At the r2SCAN+D3(BJ) level, SnPtSSe$_3$ (space group P3m1) (remark: doubtful: the average over energy may be far from the value at the Fermi level itself, and can even change the other way) shows a DOS within ~0.4 eV of E$_F$ of 0.084 states/eV per atom.

At the PBE+D3(BJ) level, CuTe$_2$Cl (space group P2$_1$/c) shows an electron band mass of 0.59 m_0.

At the PBEsol level, a neutral Ga interstitial in wurtzite GaP (space group P63mc) (36-atom cell, Ga-rich) shows a defect formation energy of 2.84 eV.

According to PBE0@PBE, a free-standing 2D crystal of In$_3$Ga$_3$Se$_5$Te (space group Cm) (2 layers thick) has a calculated electronic band gap of 2.44 eV.

At the PBE level, a neutral Ti vacancy (site 2 of 2) in Ti4InC2Sb (space group P-6m2) (32-atom cell) shows an avg. 1NN radial relaxation around the defect (+ outward, − inward) of 0.090 Å and a maximum atomic displacement in the host lattice of 0.096 Å.

According to r2SCAN, the neutral P vacancy (V$_\text{P}$) (8-fold site) in WP$_2$ (space group C2/m) (36 atoms per supercell) has a DOS within ~0.4 eV of E$_F$ of 0.363 states/eV per atom.

According to PBE, the Li$_2$RhGa (110) surface (space group F-43m) (film thickness 4.2 Å) (remark: doubtful: it includes the strain energy of another functional's geometry) has a surface energy per unit area of 0.93 J m⁻².

At the LDA level, YAl$_3$N$_4$ (space group C2/m) shows a cell volume per atom of 9.8 Å³ per atom.